We ran optB88-vdW//rev-vdW-DF2 on the reaction RuCl2(CO)3* + Zn* → RuCl(CO)3* + ZnCl* on Ru(0001) precovered with 15.7 Zn per nm² (1.59 nm² cell) (remark: the same calculation in rev-vdW-DF2 missed its lab check on clean surfaces' barriers; the clean surface's cell may differ in width; the clean surface's value is doubtful; it binds differently on the clean surface) and found that its ΔE<sub>a</sub>,app (covered − clean), with gas-phase reference states is 3.09 eV.

We ran HISS on substitutional sulfur adjacent to substitutional platinum in diamond cubic silicon (net spin 1 μB at charge +1 and 2 μB at charge 0) (remark: the spin is unsure) and found that its mass-weighted structural difference ΔQ = (Σ m<sub>i</sub> ΔR_i²)^½ between charge states +1 and 0 is 1.51 amu^½ Å and its max. atomic displacement, +1/0 is 0.10 Å.